amorphous InGaZnO4 (cooled at 270 K/ps), In atom (bonded to 6 O; to 5 O without the defect; 2.73 Å from the defect) at interstitial H (charge -1; as a hydroxyl; nearest metals In at 2.7 Å, In at 2.8 Å, Ga at 3.2 Å, In at 3.5 Å and Zn at 3.5 Å) / LAK on r2SCAN geometries (remark: such values missed their lab check, which had only other elements; a learned potential made the glass; it may ionize in a larger cell; metals trap two of the electrons, and in HSE06 such forms are almost never as stable as charge +1) / quadrupole coupling C_Q of ¹¹⁵In 225 MHz
polar orthorhombic HfO2 (space group 29) with a cation-site Si fraction of 6.25%, fully relaxed, one Hf30Si2O64 SQS, lowest unconstrained polarization switching pathway found for 32 f.u. / HSE06 on r2SCAN+rVV10 geometries (remark: not checked against measurements; the path passes a structure below both polar states) / switching barrier 12.4 meV per formula unit
a-Al2O3 slab with 7.2 surface OH per nm², reaction [C5H7O2]* + AlMe2(OiPr) → Me* + [C5H7O2]AlMe(OiPr)* (AlMe2(OiPr) = isopropoxodimethylaluminium) at a full inhibitor layer of acetylacetone (enol) (bound by Hacac + OH* → C5H7O2* + H2O; 3.6 per nm²), less one molecule per cell,, 1.11 nm² supercell / optB88-vdW//r2SCAN+rVV10 (remark: not checked against measurements; a higher saddle may lie on the way; one patch of a glass that a learned potential made; the slab has a lower form) / transition-state energy (relative to the separated reactants) -0.17 eV / activation barrier (from the adsorbed state) 1.27 eV
m-hafnium dioxide, Se substituting for O (SeO), at the O site with 4 Hf neighbors (average distance 2.20 Å), spin moment 0 μB in the +6 charge state and 1 μB in the +5 charge state, with the +6 charge state in a metastable structure / r2SCAN + one-dimensional multiphonon theory with HSE06 coupling (remark: it has rearranged away from the named sites; one charge is never the lowest (negative U); an unsure charge correction; one vibration describes it poorly; one charge would lose its carrier to a band; from an extrapolated curve; other routes probably dominate; such values missed their lab check badly, and real capture can be far faster) / direct multiphonon capture cross-section at 300 K (electron capture at charge +6) 5.5e-19 cm²
α-cristobalite SiO2(101) with 4.9 Q³ silanols/nm², O atom (in Cl3HOW; bonded to H and W) of the adsorbed product of the step O-WCl4* + H2O → O-WCl3(OH)* + HCl (earlier: WCl5 binds at O-H and loses Cl as HCl), surface coverage 0.61 nm⁻² / r2SCAN ΔSCF on r2SCAN+rVV10 geometries (remark: its lab check passed, but had no case like this; the product may have lower forms; less sure, as electrons probably drifted into a level that the hole pulls down) / core-level O 1s binding energy (from the vacuum level of the adsorbate-free surface, calibrated to one measured line) 538.03 eV / core-level O 1s binding-energy shift (relative to the substrate's own line) 0.06 eV / final-state (screening) part of the O 1s shift (relative to the substrate's own line) -0.73 eV
free pair of neutral oxygen and rhenium atoms, pair energy minus the sum of the isolated-atom energies, lowest state found / scalar-relativistic LDA (remark: not checked against measurements) / interaction energy (0.5 Å apart) 875.4 eV / interaction energy (0.6 Å apart) 473.5 eV / interaction energy (0.7 Å apart) 258.5 eV
interfacial Cl in the Ir(111)/Ta-TaN(0001) coincidence interface (Ta-terminated TaN, WC structure type), areal solute density 1/1.02 nm⁻², commensurate 16:13 surface cells, θ = 13.9°, ε(TaN) = 2.7%, 2.7% / RPBE (remark: not checked against measurements; an idealized interface, with no sites tried inside the TaN) / segregation energy from a substitutional site in bulk Ir (negative if bound) (most stable site) -1.17 eV
Mo (molybdenum) (#229), W_Mo at the 71° mixed 1/2⟨111⟩ dislocation, 1/2⟨111⟩(110) slip system, dislocation line along ⟨111⟩, one defect every 8.1 Å along the dislocation / DFT (PBEsol) / distance from W to its nearest atom (at the core) 2.66 Å / Löwdin charge of W (at the core) 0.14 e / distance of its best site from the core's centre 5.0 Å / excess Voronoi volume of its best site in the clean core 3.9 %